## 2×1-reconstructed silicon (100) surface with each dimer capped by one OH and one H, every OH at the same end along the row, reaction O-H* + SiCl4 → O-SiCl3* + HCl (first ligand exchange), simulation cell of area 1.18 nm²
HSE06-D3(BJ)//r2SCAN+rVV10 results
remark: its k-points omit Γ, so the gap may be too wide
lowest unoccupied level of the slab (after the step, with any gaseous product gone, relative to vacuum): -3.45 eV

## H-covered Ge(111) with one adatom bound to each topmost Ge, etch step (*Ge)GeHCl2 + HF(g) → *GeH + GeHCl2F(g) (HF breaking the last Ge-Ge back bond), in-plane cell area of 1.25 nm²
HSE06-D3(BJ)//r2SCAN+rVV10 results
remark: its k-points omit Γ, so the gap may be too wide
lowest unoccupied level of the slab (after the step, with any gaseous product gone, relative to vacuum): -3.06 eV

## amorphous SiO₂ surface with 4.1 OH groups per square nanometer, reaction O-H* + SiH2Me2 → O-SiHMe2* + H2 (first ligand exchange), simulation cell of area 1.45 nm²
HSE06-D3(BJ)//r2SCAN+rVV10 results
remark: one patch of a glass that a learned potential made
lowest unoccupied level of the slab (after the step, with any gaseous product gone, relative to vacuum): -1.54 eV